Computed values

When the (110) surface of Ti5Se4 (I4/m) is calculated with PET-MAD, on structures that it relaxed and DFT didn't (remark: on (110), next to Ti), the barrier to splitting gaseous H2 by a learned potential, which relaxed the structures is 1.345 eV, the barrier to splitting adsorbed H2 by a learned potential, which relaxed the structures is 1.46 eV, the transition-state energy for splitting H2 by a learned potential, which relaxed the structures is 1.34 eV and the energy of H2's fragments side by side by a learned potential, which relaxed the structures is 0.64 eV.